crystal & space group & system & method & remark & calculated bandgap energy [eV] & experiment \\
\hline
hexagonal ordered Hf$_{0.5}$Zr$_{0.5}$ & P-6m2, hexagonal & under biaxial strain of +3% in the (0001) plane, other dimensions fixed & DFT-LDA & - & 0.00 & - \\
tetragonal Ba$_{2}$AlTaO$_{6}$ & P4/mmm, tetragonal & - & GGA-PBEsol & - & 0.88 & - \\
tetragonal ordered YSc$_{0.5}$In$_{0.5}$N$_{2}$ & I4/mmm, tetragonal & - & PBE0 & - & 2.03 & - \\
monoclinic ordered GeS$_{0.2}$Te$_{0.8}$ & Cm, monoclinic & under biaxial strain of +2.4% in the (001) plane, other dimensions fixed & HSE06@PBE & - & 0.74 & - \\
trigonal VCo$_{2}$ & P-3m1, trigonal & - & RPBE & - & 0.00 & - \\
2H-CuAlO$_{2}$ & - & - & HSEsol & - & 3.50 & - \\
rhombohedral Y$_{2}$Hf$_{3}$C$_{4}$P & R3m, rhombohedral & at the lattice parameters of Sc$_{2}$Hf$_{3}$C$_{4}$P & GGA-PBE & - & 0.00 & - \\
monoclinic InGaO3 & C2/m & +1.5% biaxial strain in the (010) plane & GGA-PBEsol & - & 1.51 & unstrained InGaO3 (β-Ga2O3 type, C2/m): band gap 3.3 eV (approximate) \\
Mn2Sb & P4/nmm & no spin & GGA-PBEsol & - & 0.00 & - \\
orthorhombic ordered Hf$_{0.25}$Ti$_{0.75}$O$_{2}$ & Immm, orthorhombic & - & HSE06 hybrid DFT & - & 3.44 & - \\
wurtzite HgS & - & - & PBE0 & - & 1.08 & HgS (red HgS, P3121): band gap 2.1 eV \\
trigonal ordered MoS$_{0.5}$SeTe$_{0.5}$ & P3m1, trigonal & shear strain of +6.75% between the [11-20] and [0001] directions & GW (G₀W₀@PBE) & doubtful & 0.84 & - \\